First-principles data

Compound & System & Functional & Remark & C_Q(¹⁷O) [MHz] \\
\hline
amorphous InGaZnO4 & O atom (bonded to 1 In, 1 Ga and 2 Zn; 3.62 Å from the defect) at an O vacancy (charge +2; the missing O was bonded to 1 In, 1 Ga and 1 Zn; nearest metals Zn at 2.3 Å, In at 2.6 Å, Ga at 2.7 Å, Zn at 3.2 Å and In at 3.4 Å) & HSE06 on r2SCAN geometries & such values missed their lab check; a learned potential made the glass & 3.16 \\